Compound  Symmetry  Case  Method  Remark  Result  expt.
Ag2GaAlO4  P-6m2  -  PBEsol  -  volume per atom 11 Å³/atom  -
GaAl3Sr2S4Se4  Pm, No. 6  -  r2SCAN  -  E_form -1.5 eV per atom  -
AlCu2AgO4  I-42m, No. 121  -  PBEsol+SOC  -  mean density of states in a window of roughly ±0.2 eV centred on E_F 0.380 states/eV per atom; largest on-site spin moment 0.577 μ_B; largest orbital moment magnitude on any atom 0.115 μ_B  -
Ca2LiSbO  P4/mmm, No. 123  -  MACE-MPA-0 (machine-learned potential)  -  E_form -1.8 eV per atom  -
Sc2NS  R3m, No. 160  -  BEEF-vdW  -  volume per atom 15 Å³/atom  -
CuIr2Ta  I4/mmm, No. 139  -  PET-OMat-S (machine-learned potential)  without LO-TO splitting  highest optical phonon frequency at Γ 195 1/cm  -
Sn3MgO4  Cmcm, No. 63  -  MACE-MPA-0 (machine-learned potential)  -  lowest optical phonon frequency at Γ (imaginary shown as negative) -158.6 1/cm  -
Sn2GePb9  P3m1, No. 156  -  LDA  without LO-TO splitting  highest optical phonon frequency at Γ 182 1/cm  -
barium zincate  P3121, No. 152  -3.6% [0001] uniaxial strain  r²SCAN+SOC  -  strain energy per atom 6.352 meV atom⁻¹; longitudinal stress in uniaxial tension (+) or compression (−) -3.364 GPa  -
CoAgCuBr4  I-4, No. 82  uniaxial ε_[110] = +3%, ε_⊥ = 0  r²SCAN+rVV10  -  largest on-site spin moment 2.499 μ_B; strain energy per atom 2.135 meV atom⁻¹; longitudinal stress in uniaxial tension (+) or compression (−) 0.842 GPa  -
Ti5Sc  P-62m, No. 189  -  TM  -  computed bandgap energy 0.0 eV  -
Ga4InP2As3  R3m, No. 160  -  PBEsol  -  hole effective mass (harmonic mean over directions) 0.100 m_e; polycrystalline shear modulus in the Voigt-Reuss-Hill approximation 41.70 GPa; Hill Young's modulus E_H 104.6 GPa; c11 133.0 GPa; c12 42.66 GPa  -
Mo4VNb3  P4/mmm, No. 123  -  r2SCAN  -  crystallographic density D_x 9.201 g/cm^3; nearest-neighbor distance averaged over all atoms 2.744 Å; lattice parameter a 3.182 Å; unit-cell parameter c 12.72 Å; mean bond length between the V site and its 8 nearest neighbours 2.702 Å  -
ordered Mo0.25W0.75Te2  P-6m2, No. 187  -  rVV10  -  ω_max(Γ) of the simulation cell 258.3 1/cm; MoTe2–WTe2 mixing energy (P-6m2 endmembers as reference) -1.034 meV atom⁻¹  -
PdCuV6  Pm-3, No. 200  -  SevenNet-0 (machine-learned potential)  without LO-TO splitting  highest optical phonon frequency at Γ 239 1/cm  -
Ti6GaSi  Pm-3  -  PET-OMat-S (machine-learned potential)  -  volume per atom 16 Å³/atom  -
GaCuZn4As  P4/mmm, No. 123  -  HISS+SOC  -  volume per atom 16 Å³/atom  -
Zr2InScO4  Cmmm, No. 65  -  r2SCAN  -  E_form -2.4 eV per atom  -
MoHfS3Te  P3m1, No. 156  pressurized to 0.5 GPa  r²SCAN+D3(BJ)  -  volume per atom 21 Å³/atom  -
TaMo2N3  R32  -  r2SCAN  -  crystallographic density D_x 11.12 g/cm^3; nearest-neighbor distance averaged over all atoms 2.188 Å; lattice parameter a 5.015 Å; unit-cell parameter c 8.531 Å; mean bond length between the Mo site and its 6 nearest neighbours 2.199 Å  -
TiPO4  Cmcm  -  PBEsol  -  computed bandgap energy 0.0 eV  -
SnGe  P-6m2  -3% uniaxial strain along [0001], other dimensions held  LDA  -  computed bandgap energy 0.0 eV  -
VCu3S3Se  R3m, No. 160  +1.5% [11-20] uniaxial strain  AM05+U  -  strain energy per atom 0.700 meV atom⁻¹; longitudinal stress in uniaxial tension (+) or compression (−) 0.774 GPa  -
GaIn5P6  P3m1, No. 156  -  r2SCAN  without LO-TO splitting  highest optical phonon frequency at Γ 362 1/cm  -
ZnAuZr2  P4mm, No. 99  -  WC  -  volume per atom 19 Å³/atom  -
Pd9AlSn2  P-3m1  -  r2SCAN  -  mean density of states in a window of roughly ±0.4 eV centred on E_F 0.583 states/eV per atom; ω_max(Γ) of the simulation cell 216.8 1/cm; Pd3Sn–Pd3Al mixing energy (Pm-3m endmembers as reference) 10.80 meV atom⁻¹  -
diplatinum silicide  I4/mmm, No. 139  +2.4% (100) biaxial strain  AM05  -  mean density of states in a window of roughly ±0.2 eV centred on E_F 0.247 states/eV per atom; Fermi velocity averaged over the Fermi surface 10.87 10⁵ m/s; strain energy per atom 12.54 meV atom⁻¹; mean biaxial stress (tension positive) 4.857 GPa  -
delta-Ni2Al3  -  -  r2SCAN  -  lattice parameter a 4.006 Å; unit-cell parameter c 4.863 Å; crystallographic density D_x 4.873 g/cm^3; nearest-neighbor distance averaged over all atoms 2.420 Å; minimum first-shell coordination distance d_min of Ni 2.419 Å; maximum distance from Ni to its first-shell neighbors 2.714 Å  a = 4.04 Å (δ, hP5), density = 4.9 g/cm³
TiAu3NaS4  P-43m, No. 215  -  r2SCAN  -  crystallographic density D_x 6.237 g/cm^3; nearest-neighbor distance averaged over all atoms 2.441 Å; lattice parameter a 5.947 Å; mean bond length between the Au site and its 4 nearest neighbours 2.504 Å  -
PbSnIn2  I-4m2, No. 119  -1% [010] uniaxial strain  LDA  -  mean density of states in a window of roughly ±0.2 eV centred on E_F 0.516 states/eV per atom; strain energy per atom 0.102 meV atom⁻¹; longitudinal stress in uniaxial tension (+) or compression (−) -0.196 GPa  -
PtZnO3  R3c, No. 161  -  TASK  -  m_e* 1.01 m_e  -
ordered MgSb0.5As1.5  C2, No. 5  -  optB86b-vdW  -  m_e* 0.24 m_e  -